## GaBP<sub>2</sub> (space group P3m1)
PET-MAD-S 1.6 (machine-learned potential) results
K<sub>0</sub>: 112 GPa